Calculated properties

ZrO2 in P4_2/nmc, #137, substitutional Fe impurity at the Zr site
functional: DD-RSH-CAM
remark: this charge state isn't settled
shortest Fe–O bond length, q = -1: 1.95 angstrom
distance of the Fe atom from the lattice site, charge -1: 0.00 angstrom
shortest Fe–O bond length, q = -2: 2.09 angstrom
distance of the Fe atom from the lattice site, charge -2: 0.02 angstrom
shortest Fe–O bond length, q = -4: 2.03 angstrom
distance of the Fe atom from the lattice site, charge -4: 0.16 angstrom